Within ωB97M-V//ωB97X-D3(BJ), gaseous Ga(allyl)3 (name: tris(allyl)gallium) is found to have an energy change on structural relaxation of the cation after vertical ionization of -0.76 eV.
gaseous Al2Me6 (name: trimethylaluminium dimer) was studied in ωB97M-V//ωB97X-D3(BJ), where its energy change on structural relaxation of the cation after vertical ionization equals -1.12 eV.
Within ωB97M-V//ωB97X-D3(BJ), gaseous AlH2(SH) (name: dihydrido(sulfanyl)aluminium) is found to have an energy change on structural relaxation of the cation after vertical ionization of -0.52 eV.
Within ωB97M-V//ωB97X-D3(BJ), gaseous InMe2Ph (name: dimethyl(phenyl)indium) is found to have an energy change on structural relaxation of the cation after vertical ionization of -0.83 eV.
gaseous MoOS (name: oxosulfidomolybdenum) was studied in ωB97M-V//ωB97X-D3(BJ), where its energy change on structural relaxation of the cation after vertical ionization equals -0.17 eV and its ΔE for anion relaxation from the neutral equilibrium structure equals -0.28 eV.
Within ωB97M-V//ωB97X-D3(BJ), gaseous ScCl3(NCMe) (name: (acetonitrile)trichloroscandium) is found to have an energy change on structural relaxation of the cation after vertical ionization of -0.84 eV and a ΔE for anion relaxation from the neutral equilibrium structure of -1.06 eV.
Within ωB97M-V//ωB97X-D3(BJ), gaseous CHFI2 (name: fluorodiiodomethane) is found to have an E(cation, rearranged minimum) − E(cation, neutral geometry) of -0.33 eV and a ΔE for anion relaxation from the neutral equilibrium structure of -0.83 eV.
gaseous Sb(SiMe3)3 (name: tris(trimethylsilyl)antimony) was studied in ωB97M-V//ωB97X-D3(BJ), where its energy change on structural relaxation of the cation after vertical ionization equals -0.78 eV.
gaseous TaF3(NH2) (name: amidotrifluorotantalum) was studied in ωB97M-V//ωB97X-D3(BJ), where its energy change on structural relaxation of the cation after vertical ionization equals -1.14 eV and its ΔE for anion relaxation from the neutral equilibrium structure equals -1.19 eV.
Within ωB97M-V//ωB97X-D3(BJ), gaseous O3 (name: ozone) (remark: spin-contaminated; DFT may falsely share the charge between the ion's pieces) is found to have a change in the cation's energy on relaxing from the neutral's geometry (the cation is much stretched) of -0.47 eV.
gaseous GeH3Br (name: bromogermane) was studied in ωB97M-V//ωB97X-D3(BJ), where its energy change on structural relaxation of the cation after vertical ionization equals -0.28 eV.
gaseous As(NMe2)2 (name: bis(dimethylamido)arsenic) was studied in ωB97M-V//ωB97X-D3(BJ), where its energy change on structural relaxation of the cation after vertical ionization equals -0.67 eV and its ΔE for anion relaxation from the neutral equilibrium structure equals -0.46 eV.
Within ωB97M-V//ωB97X-D3(BJ), gaseous SiCl2(PH3) (name: dichloro(phosphine)silicon) is found to have an energy change on structural relaxation of the cation after vertical ionization of -0.73 eV.
gaseous BBr3(SMe2) (name: tribromo(dimethyl sulfide)boron) was studied in ωB97M-V//ωB97X-D3(BJ) (remark: DFT may falsely share the charge between the ion's pieces), where its ΔE for relaxation of the cation from the neutral geometry to a weakly bound fragment complex equals -0.57 eV.
gaseous WO2(OiPr)2 (name: diisopropoxodioxotungsten) was studied in ωB97M-V//ωB97X-D3(BJ), where its energy change on structural relaxation of the cation after vertical ionization equals -0.58 eV.
Within ωB97M-V//ωB97X-D3(BJ), gaseous Ni(OMe)2 (name: dimethoxonickel) (remark: a ground state's spin is unsure; spin-contaminated) is found to have an energy change on structural relaxation of the cation after vertical ionization of -0.21 eV.
gaseous HfCpF3 (name: (cyclopentadienyl)trifluorohafnium) was studied in ωB97M-V//ωB97X-D3(BJ), where its energy change on structural relaxation of the cation after vertical ionization equals -0.49 eV.
Within ωB97M-V//ωB97X-D3(BJ), gaseous IrCp(CO)(py) (name: carbonyl(cyclopentadienyl)(pyridine)iridium) is found to have an energy change on structural relaxation of the cation after vertical ionization of -0.20 eV and a ΔE for anion relaxation from the neutral equilibrium structure of -0.18 eV.
gaseous RuF4 (name: ruthenium tetrafluoride) was studied in ωB97M-V//ωB97X-D3(BJ) (remark: a ground state's spin is unsure), where its energy change on structural relaxation of the cation after vertical ionization equals -1.18 eV.
Within ωB97M-V//ωB97X-D3(BJ), gaseous SF5 (name: sulfur pentafluoride) is found to have an energy change on structural relaxation of the cation after vertical ionization of -1.96 eV and a ΔE for anion relaxation from the neutral equilibrium structure of -1.57 eV.
Within ωB97M-V//ωB97X-D3(BJ), gaseous CrF5 (name: chromium pentafluoride) (remark: a ground state's spin is unsure; spin-contaminated) is found to have a ΔE for relaxation of the cation from the neutral geometry to a weakly bound fragment complex of -0.16 eV.
gaseous TeO2Br (name: bromodioxotellurium) was studied in ωB97M-V//ωB97X-D3(BJ) (remark: spin-contaminated), where its E(cation, rearranged minimum) − E(cation, neutral geometry) equals -1.31 eV.
Within ωB97M-V//ωB97X-D3(BJ), gaseous Co(SiH3) (name: (silyl)cobalt) is found to have an energy change on structural relaxation of the cation after vertical ionization of -0.20 eV.
gaseous GeHBr (name: bromogermylene) was studied in ωB97M-V//ωB97X-D3(BJ), where its energy change on structural relaxation of the cation after vertical ionization equals -0.25 eV and its ΔE for anion relaxation from the neutral equilibrium structure equals -0.17 eV.